DFT results

InGaAl2P4 in Amm2, No. 38 by HSE06 => calculated largest energy gap near the Fermi level 2.153 eV, calculated HOMO-LUMO gap 2.153 eV
quadruple perovskite Fe4Cu3CdO12 by HSE06 (remark: doubtful) => largest on-site spin moment 3.677 μ_B
Ca2Ir2InSn3 in Cm, No. 8 by r2SCAN => closest atom–atom distance 2.712 Å
Li2CrF6 in P42/mnm, No. 136, Pd_Li, substituted fraction x = 1/8 by PBEsol => ΔE_sub 5.09 eV
Nb3Ru (001) surface in Cmcm, No. 63, 6.8 Å thick layer by LDA => DOS near EF (about ±0.2 eV) 1.036 states/eV per atom
LaZrPd2Sb2, thin (11-20)-oriented layer, roughly 9 angstroms thick, using the ordered phase's crystallographic axes by r2SCAN => DOS near EF (about ±0.2 eV) 0.660 states/eV per atom
Ti2RuRh (110) surface in Fm-3m, No. 225, 4.3 Å thick layer by vdW-DF3-opt1 => DOS near EF (about ±0.2 eV) 0.910 states/eV per atom
IrCoRhAl4 in Amm2, No. 38 by MACE-MPA-0 (machine-learned potential) => K0 168 GPa
CsCaCO3F in P-62m, No. 189, Ge_C (site 2 of 2), substituted fraction x = 1/6 by HSE06 (remark: doubtful: it includes the strain energy of another functional's geometry) => ΔE_sub 1.99 eV
NiPt in P3m1, (11-20) surface, 8.0 Å film by r2SCAN => work function 4.79 eV
Hf8Ga2C3N3 in P-3m1, neutral N vacancy (site 2 of 2), 48-atom cell by r2SCAN => average nearest-neighbor outward relaxation at the defect site 0.050 Å, largest displacement of a host atom 0.061 Å
Ti2RuCoSi2 in Pmn21, (100) surface, 7.6 Å film by HSE06 => DOS near EF (about ±0.2 eV) 0.449 states/eV per atom